Calculated properties

| formula | space group | case | method | remark | theoretical band gap Eg [eV] |
|---|---|---|---|---|---|
| TiSTe | P3m1 | +3.6% biaxial strain in the (0001) plane | HSE03 | doubtful: the gap is so narrow that the bands may be crossed or inverted | 0.1 |
| CsK₂Au₃C₆ | C2/m | - | HSE | - | 3.1 |